Computed values

Q: What does rigid-ion Morse (force field) give for TiSiO4 in F-43m, #216?
A: The GH is 34.39 GPa, the aggregate Young's modulus Y (VRH) is 93.32 GPa, the single-crystal elastic constant C11 is 132.7 GPa, the single-crystal elastic constant C12 is 96.51 GPa, the single-crystal elastic constant C44 is 52.79 GPa and the polycrystalline Poisson's ratio ν (Hill average) is 0.357.

Task: estimate the SevenNet-l3i5 (machine-learned potential) result for Ti4WCo3 in P4/mmm.
Answer: GH 21.94 GPa, aggregate Young's modulus Y (VRH) 63.04 GPa, single-crystal elastic constant C11 205.5 GPa, single-crystal elastic constant C12 143.5 GPa, single-crystal elastic constant C13 150.7 GPa and single-crystal elastic constant C33 185.1 GPa

Task: estimate the PET-OMat-S (machine-learned potential) result for Hg2SSe in P3m1, #156.
Answer: GH 14.66 GPa, aggregate Young's modulus Y (VRH) 39.63 GPa, energy relative to the I-42d phase 4.49 meV/atom, polycrystalline Poisson's ratio ν (Hill average) 0.352, longitudinal sound velocity vl (polycrystalline) 2.955 km s⁻¹ and polycrystalline shear wave velocity 1.412 km s⁻¹

Task: estimate the PET-MAD-S 1.6 (machine-learned potential) result for SrLa3Al8 in P3m1, #156.
Answer: GH 34.44 GPa, aggregate Young's modulus Y (VRH) 84.76 GPa, single-crystal elastic constant C11 99.49 GPa, single-crystal elastic constant C12 26.78 GPa, single-crystal elastic constant C13 35.47 GPa and single-crystal elastic constant C33 78.57 GPa

Q: What does PET-OMat-S (machine-learned potential) give for CuRh3 in P4/mmm, #123?
A: The GH is 105.0 GPa, the aggregate Young's modulus Y (VRH) is 270.1 GPa, the single-crystal elastic constant C11 is 367.5 GPa, the single-crystal elastic constant C12 is 123.7 GPa, the single-crystal elastic constant C13 is 164.6 GPa and the single-crystal elastic constant C33 is 264.7 GPa.

Q: What does PET-OMAD-S (machine-learned potential) give for RbK3O2 in P-4m2, #115?
A: The GH is 9.81 GPa, the aggregate Young's modulus Y (VRH) is 26.63 GPa, the single-crystal elastic constant C11 is 44.50 GPa, the single-crystal elastic constant C12 is 34.60 GPa, the single-crystal elastic constant C13 is 14.49 GPa and the single-crystal elastic constant C33 is 63.65 GPa.

Q: What does PET-OMat-S (machine-learned potential) give for Cs3Au3P2 in R-3m?
A: The GH is 4.24 GPa, the aggregate Young's modulus Y (VRH) is 11.84 GPa, the single-crystal elastic constant C11 is 24.32 GPa, the single-crystal elastic constant C12 is 13.69 GPa, the single-crystal elastic constant C13 is 13.30 GPa and the single-crystal elastic constant C33 is 48.29 GPa.

Q: What does PBEsol give for Cs2KRhH6 in Fm-3m?
A: The GH is 13.07 GPa, the aggregate Young's modulus Y (VRH) is 33.15 GPa, the single-crystal elastic constant C11 is 37.29 GPa, the single-crystal elastic constant C12 is 17.08 GPa and the single-crystal elastic constant C44 is 15.53 GPa.

Q: What does MACE-MPA-0 (machine-learned potential) give for Li3Lu2ScTe6 in P-31m, #162?
A: The GH is 20.82 GPa, the aggregate Young's modulus Y (VRH) is 51.47 GPa, the maximum zone-centre phonon frequency ω_max of the modelled cell is 251.3 cm⁻¹, the LiLuTe2–LiScTe2 mixing energy (P-3m1 endmembers as reference) is 0.788 meV/atom, the polycrystalline Poisson's ratio ν (Hill average) is 0.236 and the longitudinal sound velocity vl (polycrystalline) is 3.160 km s⁻¹.

Task: estimate the PET-OMAD-S (machine-learned potential) result for Cd2La2Sb2N in I4/mmm, #139.
Answer: GH 14.51 GPa, aggregate Young's modulus Y (VRH) 40.46 GPa, single-crystal elastic constant C11 87.62 GPa, single-crystal elastic constant C12 58.60 GPa, single-crystal elastic constant C13 35.97 GPa and single-crystal elastic constant C33 137.5 GPa

Task: estimate the PET-MAD-S 1.6 (machine-learned potential) result for CdHg3Se3Te in R3m, #160.
Answer: GH 11.49 GPa, aggregate Young's modulus Y (VRH) 31.72 GPa, single-crystal elastic constant C11 62.37 GPa, single-crystal elastic constant C12 31.80 GPa, single-crystal elastic constant C13 36.12 GPa and single-crystal elastic constant C33 63.45 GPa

Task: estimate the PET-OMat-S (machine-learned potential) result for HfZrRuN3 in P3m1, #156.
Answer: GH 133.3 GPa, aggregate Young's modulus Y (VRH) 340.7 GPa, single-crystal elastic constant C11 464.2 GPa, single-crystal elastic constant C12 154.0 GPa, single-crystal elastic constant C13 193.7 GPa and single-crystal elastic constant C33 313.3 GPa

Q: What does PBEsol give for Hg2GeSiSb4 in I-4?
A: The GH is 21.99 GPa, the aggregate Young's modulus Y (VRH) is 57.49 GPa, the single-crystal elastic constant C11 is 70.45 GPa, the single-crystal elastic constant C12 is 39.58 GPa, the single-crystal elastic constant C13 is 40.34 GPa and the single-crystal elastic constant C33 is 66.57 GPa.

Q: What does SevenNet-l3i5+D3(BJ) (machine-learned potential) give for LaHfNbO6 in P-31c, #163?
A: The GH is 55.56 GPa, the aggregate Young's modulus Y (VRH) is 146.4 GPa, the single-crystal elastic constant C11 is 261.9 GPa, the single-crystal elastic constant C12 is 133.0 GPa, the single-crystal elastic constant C13 is 92.62 GPa and the single-crystal elastic constant C33 is 135.7 GPa.

Q: What does PET-OMAD-S+D3(BJ) (machine-learned potential) give for CsRbNa2S2 in P4mm?
A: The GH is 12.70 GPa, the aggregate Young's modulus Y (VRH) is 32.92 GPa, the single-crystal elastic constant C11 is 47.01 GPa, the single-crystal elastic constant C12 is 10.65 GPa, the single-crystal elastic constant C13 is 21.75 GPa and the single-crystal elastic constant C33 is 39.39 GPa.

Q: What does MACE-MPA-0 (machine-learned potential) give for ZnAg6Al in P-6m2, #187?
A: The GH is 23.54 GPa, the aggregate Young's modulus Y (VRH) is 64.54 GPa, the single-crystal elastic constant C11 is 114.8 GPa, the single-crystal elastic constant C12 is 70.52 GPa, the single-crystal elastic constant C13 is 59.49 GPa and the single-crystal elastic constant C33 is 141.4 GPa.

Q: What does r2SCAN give for AuScO2 in R-3m, #166?
A: The GH is 44.34 GPa, the aggregate Young's modulus Y (VRH) is 121.1 GPa, the maximum zone-centre phonon frequency ω_max of the modelled cell is 667.3 cm⁻¹, the polycrystalline Poisson's ratio ν (Hill average) is 0.365, the longitudinal sound velocity vl (polycrystalline) is 5.037 km s⁻¹ and the polycrystalline shear wave velocity is 2.320 km s⁻¹.

Task: estimate the PET-OMAD-S (machine-learned potential) result for α-CdSO4.
Answer: GH 25.81 GPa, aggregate Young's modulus Y (VRH) 67.61 GPa, polycrystalline Poisson's ratio ν (Hill average) 0.310, longitudinal sound velocity vl (polycrystalline) 4.472 km s⁻¹, polycrystalline shear wave velocity 2.348 km s⁻¹ and elastic-constant Debye temperature TD 338.5 K

Q: What does PET-OMAD-S (machine-learned potential) give for Cd5S3SeTe in Imm2, #44?
A: The GH is 15.09 GPa, the aggregate Young's modulus Y (VRH) is 41.37 GPa, the polycrystalline Poisson's ratio ν (Hill average) is 0.371, the longitudinal sound velocity vl (polycrystalline) is 3.731 km s⁻¹, the polycrystalline shear wave velocity is 1.688 km s⁻¹ and the elastic-constant Debye temperature TD is 188.6 K.

Task: estimate the MACE-MPA-0 (machine-learned potential) result for RbCaSbI6 in P312, #149.
Answer: GH 3.60 GPa, aggregate Young's modulus Y (VRH) 9.44 GPa, single-crystal elastic constant C11 17.75 GPa, single-crystal elastic constant C12 8.88 GPa, single-crystal elastic constant C13 5.56 GPa and single-crystal elastic constant C33 8.12 GPa

Task: estimate the PET-OMat-S (machine-learned potential) result for Ca3Zn3BiAs2H3 in R3, #146.
Answer: GH 26.61 GPa, aggregate Young's modulus Y (VRH) 67.01 GPa, single-crystal elastic constant C11 101.9 GPa, single-crystal elastic constant C12 41.78 GPa, single-crystal elastic constant C13 24.72 GPa and single-crystal elastic constant C33 56.21 GPa

Task: estimate the MACE-MPA-0 (machine-learned potential) result for Y2Ru2Zn in Immm, #71.
Answer: GH 35.95 GPa, aggregate Young's modulus Y (VRH) 96.21 GPa, polycrystalline Poisson's ratio ν (Hill average) 0.338, longitudinal sound velocity vl (polycrystalline) 4.491 km s⁻¹, polycrystalline shear wave velocity 2.222 km s⁻¹ and elastic-constant Debye temperature TD 272.2 K

Task: estimate the PBEsol result for Hg5S4Se in R3m, #160.
Answer: GH 15.31 GPa, aggregate Young's modulus Y (VRH) 42.22 GPa, single-crystal elastic constant C11 84.29 GPa, single-crystal elastic constant C12 47.45 GPa, single-crystal elastic constant C13 42.31 GPa and single-crystal elastic constant C33 90.96 GPa

Q: What does PBEsol give for NaKPdH2 in I4mm, #107?
A: The GH is 10.82 GPa, the aggregate Young's modulus Y (VRH) is 27.35 GPa, the single-crystal elastic constant C11 is 37.86 GPa, the single-crystal elastic constant C12 is 19.15 GPa, the single-crystal elastic constant C13 is 10.20 GPa and the single-crystal elastic constant C33 is 25.67 GPa.